Computed values

thermal ALD of Cu from [Cu(MeNC(Me)NMe)]2 and B2H6 (precursor first) on Cu(111), doses: 10 Pa for 2 s then 100 Pa for 10 s, with 5 s purges, Me-amd: N,N'-dimethylacetamidinate | a mean-field microkinetic model on RPBE//rev-vdW-DF2 (worse than guessing on published processes) (remark: this model missed its lab check; the precursor already loosens a ligand as it lands; the model has no sink for the precursor's carbon, so any that stays limits growth; no growth of Cu, with solid B favoured; that may be false, as this functional puts deposition too far uphill) | net Cu growth per cycle (300 °C) 0.00 atoms/nm² | net Cu growth per cycle (400 °C) 0.12 atoms/nm²